Ti2ZrCoRh2 (#107) by HSE12 (remark: doubtful: it includes the strain energy of another functional's geometry) -> ΔH_mix relative to Ti2ZrCo3 (P4/mmm) and Ti2ZrRh3 (P4/mmm) -159.1 meV atom⁻¹